First-principles data

Sc4Ni2PtCu [R-3m] | r2SCAN meta-GGA | interband ε2 (0.5 eV) 98 | interband ε2 (0.75 eV) 31 | interband ε2 (1 eV) 18 | interband ε2 (1.25 eV) 13 | interband ε2 (1.5 eV) 9.5 | interband ε2 (2 eV) 7.0
orthorhombic FeCoP2 [Pmn21, no. 31] | r2SCAN meta-GGA | interband ε2 (0.5 eV) 3.0 | interband ε2 (0.75 eV) 8.0 | interband ε2 (1 eV) 14 | interband ε2 (1.25 eV) 19 | interband ε2 (1.5 eV) 15 | interband ε2 (2 eV) 22
Mg9InBi2 [P4/mmm] | r2SCAN meta-GGA | interband ε2 (0.5 eV) 93 | interband ε2 (0.75 eV) 47 | interband ε2 (1 eV) 31 | interband ε2 (1.25 eV) 34 | interband ε2 (1.5 eV) 34 | interband ε2 (2 eV) 27
tetragonal Nb2CoRh [P4/mmm, no. 123] | r2SCAN meta-GGA | interband ε2 (3 eV) 22 | interband ε2 (5 eV) 14
eta2-CuAl | r2SCAN meta-GGA | interband ε2 (3 eV) 22 | interband ε2 (5 eV) 5.5
orthorhombic VCo5 [Cmmm, no. 65] | r2SCAN meta-GGA | interband ε2 (3 eV) 29 | interband ε2 (5 eV) 5.3
orthorhombic Pt5Ag3 [Amm2, no. 38] | r2SCAN meta-GGA | interband ε2 (3 eV) 10 | interband ε2 (5 eV) 4.8
hexagonal Zr9Re4B [P63/mmc, no. 194] | r2SCAN meta-GGA | interband ε2 (3 eV) 19 | interband ε2 (5 eV) 11
tetragonal Ti2Ag3 [P4/nmm, no. 129] | r2SCAN meta-GGA | interband ε2 (3 eV) 12 | interband ε2 (5 eV) 9.6
tetragonal Ca2PdSi2 [P4/mbm, no. 127] | r2SCAN meta-GGA | interband ε2 (0.5 eV) 3.3 | interband ε2 (0.75 eV) 3.3 | interband ε2 (1 eV) 15 | interband ε2 (1.25 eV) 25 | interband ε2 (1.5 eV) 29 | interband ε2 (2 eV) 16
rhombohedral Sn2AsSe [R-3m, no. 166] | r2SCAN+rVV10 | interband ε2 (3 eV) 20 | interband ε2 (5 eV) 3.5
monoclinic MgPd2Ga2 [C2/c, no. 15] | r2SCAN meta-GGA | interband ε2 (0.5 eV) 88 | interband ε2 (0.75 eV) 71 | interband ε2 (1 eV) 43 | interband ε2 (1.25 eV) 35 | interband ε2 (1.5 eV) 21 | interband ε2 (2 eV) 13